formula, symmetry, theory, bulk modulus [GPa]
Cr3Si, Pm-3n, vdW-DF3-opt2, 257